Computed values

| Compound | Symmetry | System | Theory | Result |
|---|---|---|---|---|
| Sn4Si4CGe7 | P1 | silicon-site indium (In_Si) (site 4 of 4), 1 in 8 | optB88-vdW | substitution energy 0.3 eV |
| BaPo | Fm-3m | (110) surface, 5.0 Å film | PBEsol | ionization energy 4.3 eV |
| Zr3InC | C2/m | - | r²SCAN | lattice constant a 10.80 Å; lattice constant b 4.734 Å; lattice constant c 8.243 Å |
| CsOsNO3 | Pnma | (010) surface, 10.9 Å film | PBEsol | calculated band gap 2.8 eV |